PBE+rVV10L run on trigonal WMoN2 (space group P-3m1, #164), +3.6% biaxial strain in the (0001) plane finished: electronic density of states near the Fermi level (within about 0.2 eV) = 0.467 states/eV per atom, mean Fermi velocity ⟨vF⟩ = 6.735 10⁵ m/s, energy difference ΔE with respect to the unstrained lattice = 49.80 meV per atom, mean in-plane normal stress in the tension-positive convention = 20.74 GPa
DFT (PBE) run on fcc Ni finished: electronic density of states near the Fermi level (within about 0.2 eV) = 1.667 states/eV per atom, mean Fermi velocity ⟨vF⟩ = 2.849 10⁵ m/s, spin polarisation near the Fermi level = -79.02 %, Voigt–Reuss–Hill shear modulus = 93.18 GPa, polycrystalline Young's modulus (Hill) = 240.8 GPa, elastic modulus C11 = 269.8 GPa; vs experiment: shear modulus 80 GPa, Young's modulus 207 GPa (fcc, average), C11 245 GPa (single crystal, 300 K)
DFT (PBEsol) run on tetragonal FeMnNi (space group I4mm, #107) (remark: not the ground state) finished: electronic density of states near the Fermi level (within about 0.2 eV) = 1.430 states/eV per atom, mean Fermi velocity ⟨vF⟩ = 2.261 10⁵ m/s, spin polarisation near the Fermi level = 40.52 %, largest local magnetic moment (spin contribution) = 2.219 μB
DFT-LDA run on NiAs-type MnTe, -1% biaxial strain in the (0001) plane (remark: doubtful) finished: electronic density of states near the Fermi level (within about 0.2 eV) = 0.210 states/eV per atom
DFT (PBE) run on rhombohedral BaRuN2 (space group R3m, #160) finished: electronic density of states near the Fermi level (within about 0.2 eV) = 0.559 states/eV per atom, mean Fermi velocity ⟨vF⟩ = 2.638 10⁵ m/s
vdW-DF2 run on C15 Laves phase TaV2, -3% biaxial strain in the (001) plane finished: electronic density of states near the Fermi level (within about 0.2 eV) = 1.099 states/eV per atom
DFT (PBEsol) run on cubic Ta (space group Fm-3m, #225) finished: electronic density of states near the Fermi level (within about 0.2 eV) = 1.201 states/eV per atom, mean Fermi velocity ⟨vF⟩ = 5.737 10⁵ m/s
revPBE run on tetragonal Fe2SeTe (space group P4/nmm, #129), +3% uniaxial strain along [110] finished: electronic density of states near the Fermi level (within about 0.2 eV) = 0.758 states/eV per atom, spin polarisation near the Fermi level = 20.88 %, largest local magnetic moment (spin contribution) = 2.088 μB
DFT (PBEsol) run on MnSe (space group Fm-3m) (remark: not the ground state) finished: electronic density of states near the Fermi level (within about 0.2 eV) = 0.601 states/eV per atom, mean Fermi velocity ⟨vF⟩ = 5.602 10⁵ m/s, spin polarisation near the Fermi level = -23.52 %, largest local magnetic moment (spin contribution) = 3.961 μB
DFT (PBEsol) run on orthorhombic NbWO5 (space group Amm2, #38), -1.2% biaxial strain in the (001) plane finished: electronic density of states near the Fermi level (within about 0.2 eV) = 0.444 states/eV per atom, energy difference ΔE with respect to the unstrained lattice = 6.763 meV per atom, mean in-plane normal stress in the tension-positive convention = -5.972 GPa
rVV10 run on trigonal Re2SSe2Te (space group P3m1, #156), on the lattice of Sn2SSe2Te finished: electronic density of states near the Fermi level (within about 0.2 eV) = 0.642 states/eV per atom
DFT (PBE) run on orthorhombic MnRuPtPd (space group Pmmm, #47), on the lattice of MnFePtPd (remark: doubtful) finished: electronic density of states near the Fermi level (within about 0.2 eV) = 1.158 states/eV per atom, mean Fermi velocity ⟨vF⟩ = 3.039 10⁵ m/s, spin polarisation near the Fermi level = 33.89 %, largest local magnetic moment (spin contribution) = 3.320 μB
DFT (PBEsol) run on rhombohedral Nb2CB (space group R-3m, #166), on the lattice of Mo2CB finished: electronic density of states near the Fermi level (within about 0.2 eV) = 0.376 states/eV per atom, mean Fermi velocity ⟨vF⟩ = 5.170 10⁵ m/s
revTPSS run on Nb2WCN2 (space group P3m1) finished: electronic density of states near the Fermi level (within about 0.2 eV) = 0.176 states/eV per atom
DFT (PBEsol) run on VOSe (space group Cmmm), -3.6% uniaxial strain along [100], other dimensions held finished: electronic density of states near the Fermi level (within about 0.2 eV) = 0.573 states/eV per atom, spin polarisation near the Fermi level = 59.98 %, largest local magnetic moment (spin contribution) = 1.058 μB, energy difference ΔE with respect to the unstrained lattice = 23.60 meV per atom, σ_uniaxial (tensile > 0) = -15.40 GPa
rev-vdW-DF2 run on hexagonal IrRhPt6 (space group P-6m2, #187), -1.2% biaxial strain in the (0001) plane finished: electronic density of states near the Fermi level (within about 0.2 eV) = 1.737 states/eV per atom
revPBE run on NiSe, freestanding sheet, +4% biaxial strain in its plane finished: electronic density of states near the Fermi level (within about 0.2 eV) = 1.125 states/eV per atom, energy difference ΔE with respect to the unstrained lattice = 14.28 meV per atom, avg. in-plane σ2D (tension > 0) = 1.504 N/m
TPSS run on cubic AgCuNiSn (space group F-43m, #216) finished: electronic density of states near the Fermi level (within about 0.2 eV) = 0.447 states/eV per atom, mean Fermi velocity ⟨vF⟩ = 7.329 10⁵ m/s
SCAN run on WC-type NbN, +2.25% biaxial strain in the (0001) plane finished: electronic density of states near the Fermi level (within about 0.2 eV) = 0.102 states/eV per atom, energy difference ΔE with respect to the unstrained lattice = 24.62 meV per atom, mean in-plane normal stress in the tension-positive convention = 15.89 GPa
DFT (PBE) run on rhombohedral AgZn (space group R-3m, #166) finished: electronic density of states near the Fermi level (within about 0.2 eV) = 0.291 states/eV per atom, E − E(CsCl-type) = 12.89 meV per atom
DFT (PBE) run on Mg3In3Si2 (space group Pm) finished: electronic density of states near the Fermi level (within about 0.2 eV) = 0.373 states/eV per atom
DFT (PBE) run on TiTaC2 (space group R-3m), +2% uniaxial strain along [0001], other dimensions held finished: electronic density of states near the Fermi level (within about 0.2 eV) = 0.304 states/eV per atom, mean Fermi velocity ⟨vF⟩ = 6.707 10⁵ m/s
DFT (PBEsol) run on rhombohedral ZrNbCSi (space group R3m, #160) finished: electronic density of states near the Fermi level (within about 0.2 eV) = 0.679 states/eV per atom, mean Fermi velocity ⟨vF⟩ = 3.490 10⁵ m/s
DFT (PBE) run on tetragonal SrFe2PbO6 (space group P4/mmm, #123), at 8 GPa finished: electronic density of states near the Fermi level (within about 0.2 eV) = 0.267 states/eV per atom, spin polarisation near the Fermi level = -11.69 %, largest local magnetic moment (spin contribution) = 2.458 μB
DFT (PBE) run on cubic Ni2AgSn (space group Fm-3m, #225) finished: electronic density of states near the Fermi level (within about 0.2 eV) = 0.548 states/eV per atom, mean Fermi velocity ⟨vF⟩ = 6.334 10⁵ m/s
DFT-LDA run on tetragonal TiZr2VN4 (space group P4mm, #99) finished: electronic density of states near the Fermi level (within about 0.2 eV) = 0.560 states/eV per atom, spin polarisation near the Fermi level = 18.28 %, largest local magnetic moment (spin contribution) = 0.634 μB
DFT (PBEsol) run on orthorhombic HfZr2TiN4 (space group Pmm2, #25), +1% uniaxial strain along [100] finished: electronic density of states near the Fermi level (within about 0.2 eV) = 0.287 states/eV per atom
AM05 run on cubic Ir (space group Im-3m, #229) finished: electronic density of states near the Fermi level (within about 0.2 eV) = 1.795 states/eV per atom, mean Fermi velocity ⟨vF⟩ = 3.788 10⁵ m/s, spin polarisation near the Fermi level = -13.88 %, largest local magnetic moment (spin contribution) = 0.522 μB
r2SCAN meta-GGA run on HfTiSi4 (space group Amm2), -3.6% biaxial strain in the (010) plane finished: electronic density of states near the Fermi level (within about 0.2 eV) = 0.242 states/eV per atom
r2SCAN meta-GGA run on tetragonal KTi2CP (space group P4mm, #99) finished: electronic density of states near the Fermi level (within about 0.2 eV) = 0.152 states/eV per atom
DFT (PBE) run on monoclinic Pd2Ni2GeSi3 (space group Pm, #6), +3% biaxial strain in the (001) plane finished: electronic density of states near the Fermi level (within about 0.2 eV) = 0.263 states/eV per atom
DFT (PBEsol) run on hexagonal YSbTe4 (space group P-6m2, #187), at 4.5 GPa finished: electronic density of states near the Fermi level (within about 0.2 eV) = 0.611 states/eV per atom